Simulation summary

SG4 predicts that Ta4Pt intermetallic (C2/m) has a density of states within about 0.4 eV of the Fermi level of 0.847 states/eV per atom.
TASK predicts that Ca2Co4B4ON (Cmmm) (uniaxial strain ε = -1.2% along [100]) has a density of states within about 0.4 eV of the Fermi level of 0.458 states/eV per atom.
DFT-LDA predicts that the indium vanadium nickel selenide In3V2NiSe6 (P-62m) has a density of states within about 0.4 eV of the Fermi level of 0.863 states/eV per atom, a largest spin moment on one atom of 0.000 μB and a spin polarisation near the Fermi level of 20.80 %.
DFT (PBEsol) predicts that Hf3Zr2TiAu3Cu3 (Cmm2) (remark: doubtful: it relaxed to a cell whose proportions differ from the given one's by over 8%) has a density of states within about 0.4 eV of the Fermi level of 0.538 states/eV per atom, a shear modulus (Hill average) of 62.15 GPa, a Young's modulus (Hill average) of 163.1 GPa, a highest zone-centre vibration of the computed cell of 238.2 cm⁻¹, an energy of mixing from HfTiAuCu and HfZrAuCu in the P4mm structure of 8.861 meV/atom and a Poisson's ratio (Hill average) of 0.312.
DFT (PBEsol) gives ZrMoTe4 (Pmmn) a density of states within about 0.4 eV of the Fermi level of 0.748 states/eV per atom.
DFT-LDA predicts that W2TiMoTe8 (P-6m2) (+1.5% uniaxial strain along [11-20]) has a density of states within about 0.4 eV of the Fermi level of 0.296 states/eV per atom.
rev-vdW-DF2 gives Ru4TiO8 (C2/m) a density of states within about 0.4 eV of the Fermi level of 0.578 states/eV per atom.
DFT-LDA gives HfZrVNi intermetallic (P4mm) a density of states within about 0.4 eV of the Fermi level of 1.373 states/eV per atom and a largest spin moment on one atom of 0.000 μB.
HSE06 hybrid DFT gives the lanthanum nickel boride LaNiB2 (Amm2) a density of states within about 0.4 eV of the Fermi level of 0.376 states/eV per atom, a shear modulus (Hill average) of 52.73 GPa, a Young's modulus (Hill average) of 137.9 GPa, a highest zone-centre vibration of the computed cell of 1030 cm⁻¹, a Poisson's ratio (Hill average) of 0.307 and a longitudinal speed of sound in a polycrystal of 5.650 km/s.
r2SCAN+rVV10 predicts that the magnesium titanium oxide MgTi2O4 (Fd-3m) (uniaxial strain ε = +2% along [001]) has a density of states within about 0.4 eV of the Fermi level of 0.593 states/eV per atom.
WC gives BeRuTi2 intermetallic (P4/mmm) a density of states within about 0.4 eV of the Fermi level of 0.493 states/eV per atom.
BEEF-vdW predicts that TaWSe3Te (Pm) has a density of states within about 0.4 eV of the Fermi level of 0.481 states/eV per atom.
HSE03 gives the hafnium molybdenum tin sulfide HfMoSn2S8 (C2/m) a density of states within about 0.4 eV of the Fermi level of 0.327 states/eV per atom.
r2SCAN+SOC predicts that Hf3NbAl2 intermetallic (C2/m) has a density of states within about 0.4 eV of the Fermi level of 0.758 states/eV per atom.
HSEsol predicts that the ruthenium zinc nickel phosphide Ru4Zn3NiP4 (P-43m) (remark: doubtful) has a density of states within about 0.4 eV of the Fermi level of 0.413 states/eV per atom.
HSE06 hybrid DFT gives Ir6Zn3Al2Ga intermetallic (Immm) a density of states within about 0.4 eV of the Fermi level of 0.194 states/eV per atom.
AM05 gives HfPd2Au intermetallic (Fmmm) a density of states within about 0.4 eV of the Fermi level of 0.303 states/eV per atom.
HSE06 hybrid DFT gives Ta4CoSi (I422) a density of states within about 0.4 eV of the Fermi level of 0.638 states/eV per atom.
HSE06 hybrid DFT gives NbZn3Pt4 (I4/mmm) a density of states within about 0.4 eV of the Fermi level of 0.424 states/eV per atom, a shear modulus (Hill average) of 68.74 GPa, a Young's modulus (Hill average) of 185.3 GPa, a highest zone-centre vibration of the computed cell of 229.7 cm⁻¹, an energy of mixing from NbPt and ZnPt in the P4/mmm structure of 156.5 meV/atom and a Poisson's ratio (Hill average) of 0.348.
HSE06 hybrid DFT gives the hafnium tantalum carbide HfTa2C3 (P-3m1) (remark: doubtful) a density of states within about 0.4 eV of the Fermi level of 0.211 states/eV per atom.
BEEF-vdW predicts that the zirconium molybdenum titanium telluride ZrMoTiTe6 (R3) has a density of states within about 0.4 eV of the Fermi level of 0.549 states/eV per atom, a spin polarisation near the Fermi level of -1.42 % and a largest spin moment on one atom of 1.288 μB.
DFT (PBEsol) gives YAgZn intermetallic (P-6m2) (keeping the YAgAl lattice) a density of states within about 0.4 eV of the Fermi level of 0.746 states/eV per atom, a Drude plasma energy (mean over directions) of 5.008 eV, a Drude plasma energy (in the basal plane) of 5.119 eV, a Drude plasma energy (along c) of 4.777 eV, a resistivity times mean free path, ρλ (mean over directions) of 10.73 10⁻¹⁶ Ω m² and a resistivity times mean free path, ρλ (in the basal plane) of 10.70 10⁻¹⁶ Ω m².
HSE06 hybrid DFT gives Hf3ZrTi2Au3Cu3 (Cmm2) (uniaxial strain ε = +2.4% along [001]) a density of states within about 0.4 eV of the Fermi level of 0.432 states/eV per atom, an energy relative to the unstrained cell of 3.525 meV/atom and a uniaxial stress, positive in tension of 2.604 GPa.
PBEsol+SOC gives the rhenium titanium molybdenum telluride ReTiMo2Te8 (Pmm2) a density of states within about 0.4 eV of the Fermi level of 0.586 states/eV per atom and a largest spin moment on one atom of 0.011 μB.